Computed values

ordered CuInTe0.5S1.5 (C2); PET-OMAD-S (machine-learned potential); incompressibility: 65 GPa
Sr2PtZn3 (R-3m); GGA-PBEsol; incompressibility: 63 GPa
CaAuSb (P63mc); PET-OMAD-S (machine-learned potential); incompressibility: 61 GPa
In3Sn2 (P-3m1); HSE06; incompressibility: 40 GPa
NaYRuH6 (F-43m); HSE06; incompressibility: 72 GPa
IrAgZn4Si2 (P-6m2); PET-OMAD-S (machine-learned potential); incompressibility: 123 GPa
Y2SbTe (R-3m); GGA-PBEsol; incompressibility: 66 GPa
Ta7Cr (Cmmm); GGA-PBEsol; incompressibility: 211 GPa